First-principles data

Formula; Space group; Case; Functional; Remark; Result
wurtzite AlN; P63mc; Os on Al's site, charge +2, spin 1/2, about Cs symmetry, nucleus: N with 1 Os at 1.88 Å and 3 Al at 1.95 to 1.98 Å, 1.88 Å from the atom with the most spin, mean of 2 alike; HSE06 hybrid DFT; -; "a_iso(¹⁴N) 0.28 MHz; nitrogen-14 anisotropic hyperfine parameter (A∥ − a)/2 5.22 MHz; quadrupolar coupling constant CQ for nitrogen-14 1.49 MHz; asymmetry of the EFG tensor 0.71; Voronoi spin population of the atom 0.086 electrons; PAW-sphere s spin population of the atom 0.001 electrons"
amorphous oxide of Ga and Zn in the atomic ratio 1:2; -; "O atom (bonded to 2 Ga and 2 Zn; 3.17 Å from the defect) at an O vacancy holding two H (charge 0; as two H on metals; the missing O was bonded to 2 Ga and 1 Zn; nearest metals Zn at 1.7 Å, Ga at 2.3 Å, Ga at 2.3 Å, Zn at 3.4 Å and Ga at 3.4 Å)"; HSE06 on r2SCAN geometries; "such values missed their lab check; a learned potential made the glass"; electric quadrupole coupling constant C_Q of the O-17 nucleus 2.12 MHz
4H-carborundum; -; sulfur replacing carbon paired with a silicon monovacancy, in its lowest form at each charge; DD-r2SCAN; "the spin is unsure; its two charges lie on unlike sites or axes; not checked against measurements"; "transition level ε(0/+) measured from the VBM 1.57 eV; shift per unit pressure of the (+1/0) defect level measured from the valence band edge, ET − EV -4 meV/GPa; d(EC − ET)/dp, +1/0 level 7 meV/GPa"
monoclinic gallia; -; iron replacing gallium paired with germanium replacing gallium, charge 0, spin 2, on the Ga site with 4 O at a mean 1.84 Å and the Ga site with 6 O at a mean 2.00 Å, about C1 symmetry, nucleus: O with 3 Ga at 1.84 to 2.02 Å and 1 Fe at 2.19 Å, 2.19 Å from the atom with the most spin; PBEsol on HSE06 geometries; the sign means little, as η is near 1; ¹⁷O nuclear quadrupole coupling e²Qq/h 2.90 MHz
amorphous oxide of In and Ga in the atomic ratio 1:2; -; "O atom (bonded to 1 In and 2 Ga; 3.71 Å from the defect) at an O vacancy holding one H (charge -1; as H on metal; the missing O was bonded to 1 In and 3 Ga; nearest metals Ga at 1.7 Å, Ga at 1.9 Å, Ga at 2.2 Å, In at 2.5 Å and Ga at 3.4 Å)"; LAK on r2SCAN geometries; "such values missed their lab check; a learned potential made the glass; it may ionize in a larger cell; metals trap two of the electrons, and in HSE06 such forms are almost never as stable as charge +1"; electric quadrupole coupling constant C_Q of the O-17 nucleus 5.02 MHz
fluorinated monoclinic ZrO2(-111), with 18.0 F per nm²; -; ligand transfer F* + HCOOH → HCOO* + HF, which hands HCOO to a top Zr atom (originally bonded to 5 F and 3 O), 1.33 nm² cell; transition-state theory on r2SCAN+rVV10; "this method missed its lab check on barriers; the products lie above the transition state; the starting site has a lower form; the surface is metastable, as it has a lower form"; "log10 r (r in s⁻¹ per free site) from the gas phase at 1 Torr, 250 °C 4.1; log10 r (r in s⁻¹ per free site) from the gas phase at 1 Torr, 350 °C 3.4; log10 of the first-order rate constant in s⁻¹ for reaction of the adsorbed reactant at 150 °C 3.5; log10 of the first-order rate constant in s⁻¹ for reaction of the adsorbed reactant at 250 °C 5.1; log10 of the first-order rate constant in s⁻¹ for reaction of the adsorbed reactant at 350 °C 6.2"
surface reaction NH_ad → H_ad + N_ad on Ir(211) in the presence of 9.1 coadsorbed NH per nm²; -; 1.09 nm² cell; RPBE//rev-vdW-DF2; "the layer rearranges into a higher form than its reference, and a lower one may exist; the barrier may be too high, as the path starts above the reactants' lowest state"; activation barrier for the back reaction starting from separately adsorbed products 0.89 eV
C2H5 adsorbed on Ru(0001) precovered with 1.9 (EtCp) per nm²; -; 1.59 nm² cell; rev-vdW-DF2; -; "d(C_ads–Ru_surf), shortest 2.16 angstrom; d(H_ads–Ru_surf), shortest 1.97 angstrom; longest C-H bond length in the adsorbate 1.15 angstrom; C–C bond length in the adsorbate 1.53 angstrom"
an extra Ti atom in hydrogenated amorphous silicon carbonitride (SiCN:H) with 21% H; -; mean over cells' lowest sites; DD-PBE0 on r2SCAN geometries; "not checked against measurements; the glass is a bond-switching model; the guest binds to a flaw of the glass in some cells"; "transition level ε(2+/4+) measured from the VBM 0.18 eV; transition level ε(+/2+) measured from the VBM 1.60 eV; transition level ε(0/+) measured from the VBM 1.68 eV"
surface-fluorinated bixbyite Y2O3(111) (F coverage: 3.1 atoms/nm²); -; ligand transfer F* + TiCl4 → Cl* + TiFCl3, which hands Cl to a top Y atom (originally bonded to 3 O and 3 F), 1.94 nm² cell; ωB97M-V//r2SCAN+rVV10; "r2SCAN+rVV10 missed its lab check on barriers; the ligand ends on another atom; the products lie above the transition state; the reagent may bind far more strongly at the surface's O; the saddle covers only part of the step"; maximum energy climb along the path through desorption, from any state to a later one 2.04 eV
bilayer of GaSe-type GaInS2 (S-Ga-In-S from the bottom) in AbbA CbbC stacking; -; sites lettered from the bottom, anions in capitals; DFT-LDA; not checked against measurements; "energy relative to AbbA BaaB stacking 1.94 meV per unit cell; interlayer distance between facing atomic planes 2.865 angstrom; electrostatic potential difference (vacuum above minus vacuum below) -744.2 mV; interlayer shear mode of rigid layers 16.9 cm^-1; interlayer breathing mode of rigid layers 26.7 cm^-1"
m-hafnium dioxide; -; tungsten replacing hafnium paired with an oxygen monovacancy, charge +1, spin 1/2, on the O site with 4 Hf at a mean 2.20 Å, about C1 symmetry, nucleus: Hf with 6 O at 2.04 to 2.20 Å, 3.4 Å from the atom with the most spin; HSE06 hybrid DFT; -; "Voronoi spin population of the atom -0.030 electrons; PAW-sphere s spin population of the atom -0.001 electrons; p-orbital spin population in the atom's PAW sphere -0.001 electrons; Nd↑ − Nd↓ in the atom's PAW sphere -0.011 electrons"